Calculated properties

## cesium hexachloroosmate(IV) (Fm-3m)
HSE06 results
net magnetization: 0.2 Bohr magnetons per atom

## InSnCrF6 (P3)
MS1 results
net magnetization: 0.3 Bohr magnetons per atom

## RuCo2Ni2 (C2/m)
r2SCAN results
net magnetization: 1.1 Bohr magnetons per atom

## Co2Pd3 (R-3m)
r2SCAN results
net magnetization: 1.0 Bohr magnetons per atom

## Mn4Co8Al2SnSi (C2/m)
LDA results
net magnetization: 1.1 Bohr magnetons per atom

## UCu2Si2(100) surface (I4/mmm), 3.9 Å thin film
PBEsol results
net magnetization: 0.6 Bohr magnetons per atom

## Pd2Ni(100) surface (C2/m), 9.8 Å thin film
r2SCAN results
net magnetization: 0.5 Bohr magnetons per atom

## Rb2VCl3F(100) surface (Immm), 6.3 Å thin film
r2SCAN+D3(BJ)-ATM results
remark: not the ground state
net magnetization: 0.4 Bohr magnetons per atom